Calculated properties

| formula | symmetry | system | functional | remark | result |
|---|---|---|---|---|---|
| BiInSb₂Se₆ | Cm, no. 8 | free-standing 2D crystal, 1 layer | rVV10 | doubtful | E_vac − E_VBM 5.67 eV |
| NbW₃Mo₆ | P2₁/m, no. 11 | (010) surface plane, 8.9 Å film | HSEsol | - | theoretical Eg 0.00 eV |